{"compound": "In7Au8PbSe16", "space_group": "P-4, no. 81", "method": "DFT-r2SCAN", "net magnetization [μB per atom]": 0.00}